Simulation summary

compound	case	theory	remark	isotropic elastic dipole in charge state +1 with the Fermi level at the VBM (positive for lattice expansion) [eV]
cubic gallium(III) phosphide	point defect W_Ga, charge-state-specific ground-state geometry	r2SCAN	not checked against measurements	2.6